Q: What does HSE06 give for Na2UTiTe4 [P2/m]?
A: The computed least direct gap is 0.77 eV.

Q: What does r2SCAN+rVV10 give for NaInTe2 [I4/mcm]?
A: The gap slope with pressure is -51.7 meV/GPa, the computed gap slope with log volume is 1.25 eV, the computed least direct gap slope with log volume is 0.76 eV and the hydrostatic bulk modulus is 24.2 GPa.

Task: estimate the r²SCAN result for BaP2TeO8 [C2/m].
Answer: volume 15.0 Å³/atom

Task: estimate the r2SCAN+rVV10 result for Ba2AlZrS5 [Cmc21].
Answer: field gradient Vzz (Al) -1.81 ×10²¹ V/m², field gradient's asymmetry (Al) 0.70, quadrupole coupling size (Al) 6.42 MHz, highest NQR line (Al) 1.78 MHz, field gradient Vzz (Zr) -2.09 ×10²¹ V/m² and field gradient's asymmetry (Zr) 0.08